Calculated properties

[r2SCAN+rVV10] AgSnSb₂Te₅ in P3m1: volume per atom = 29.9 Å3/atom
[r2SCAN+rVV10] CrBrCl2 in C2/m: formation energy per atom = -1.42 eV atom⁻¹
[hybrid DFT (HSE06)] CsScMo2O8 in P-3m1: calculated band gap = 5.20 eV
[DFT (r2SCAN)] ScBe₅ in P6/mmm: formation energy per atom = -0.21 eV atom⁻¹
[HSE06+D3] LiIn(IO₃)₄ in P-1: net spin moment = 0.00 Bohr magnetons per atom
[r2SCAN+rVV10] TaOAt2 in C2/m, (100) surface: semilocal IP = 4.53 eV, semi-local DFT electron affinity (EA) = 3.61 eV
[DFT (r2SCAN)] OsPtBe₂ in Fm-3m: net spin moment = 0.00 Bohr magnetons per atom
[DFT (r2SCAN)] Ge2SiO6 in C2: formation energy per atom = -2.17 eV atom⁻¹
[DFT (r2SCAN)] Rb₂BaHgF₆ in P2₁: ρ = 5.06 g/cm³, cohesive energy per atom = 3.81 eV atom⁻¹
[DFT (PBE)] LaRh in Fm-3m, (210) surface (remark: perhaps lowered by a distortion): surface formation energy = 0.79 J/m²
[learned potential, on a structure that it relaxed and DFT didn't] PrNi2P2 in I4/mmm, (103) surface: machine-learning force field (MLFF) adsorption energy ΔE_ads of C at a geometry relaxed only with the MLFF = 3.52 eV, CH₃ adsorption energy from a machine learning potential (structure relaxed with that potential, not DFT) = 0.74 eV, MLIP-predicted ΔE_C* − ΔE_CH₃* on a structure relaxed with the MLIP only = 2.78 eV
[r2SCAN+rVV10] Ba₂RuH₆ in Fm-3m: ρ = 4.98 g/cm³, signed distance to the hull of all other phases (positive above) = -185 meV per atom, cohesive energy per atom = 3.47 eV atom⁻¹
[Golden-rule ionisation rates on PBE orbitals with energies corrected to HSE06] 2e15 cm-3 doped 2H-SiC of thickness 20 µm: hole-initiated impact ionisation threshold (Eth,h) = 4.75 eV
[PBE] Ir(111) (ε = +2%, T = 300 °C, p = 100 Pa): minimum site-exchange energy with the second layer = 0.00 eV, O + H activation energy Ea = 1.04 eV, energy barrier for the OH + H reaction = 0.57 eV, log₁₀(t_clean/s) = -3.61
[DFT (r2SCAN)] Cs₂Ag₃TeBr₃ in P2₁: net spin moment = 0.00 Bohr magnetons per atom
[r2SCAN+rVV10] MgTeO₄ in P2/c: volume per atom = 10.9 Å3/atom
[DFT (PBE)] Cu with 0.15% Y, 60 nm grains and Σ5(100) twist boundaries: activation energy for self-diffusion in the solute-decorated grain boundary = 0.920 eV, ΔE_seg = -1.55 eV
[DFT (r2SCAN)] ZrMnFeSi₂ in I-4m2: largest local moment = 2.75 μB, μ0M = 0.78 T, modulus of the electron spin polarization P(EF) = 29 %, energy of the lowest non-ferromagnetic order relative to the ferromagnetic state = 57 meV per magnetic atom
[DFT (r2SCAN)] NaNi2As2 in C2/m: net spin moment = 0.00 Bohr magnetons per atom
[DFT (r2SCAN)] CeBe₂N₂ in I4/mmm: net spin moment = 0.00 Bohr magnetons per atom
[DFT (r2SCAN)] Zn2ScNbN4 in Pm: volume per atom = 11.6 Å3/atom
[r2SCAN+D4] Zn₂SbI in P-3m1: ρ = 5.10 g/cm³, DOS at EF = 0.072 per eV per atom
[DFT (r2SCAN)] NaSbF₆ in R-3: net spin moment = 0.00 Bohr magnetons per atom
[r2SCAN+rVV10] SrPb(OH)4 in P2, (001) surface: surface formation energy = 0.21 J/m²